r²SCAN predicts that an O atom (bonded to 2 In, 1 Ga and 1 Zn; 2.99 Å from the defect) at an O vacancy holding two H (charge 0; as two H on metals; the missing O was bonded to 2 In and 2 Zn; nearest metals In at 1.9 Å, In at 2.2 Å, Zn at 2.3 Å, Zn at 2.3 Å and Ga at 3.4 Å) in low-density amorphous InGaZnO4 (5.24 g/cm³) (remark: such values missed their lab check; a learned potential made the glass) has a ¹⁷O C_Q of -2.69 MHz and a η (EFG) of 0.73.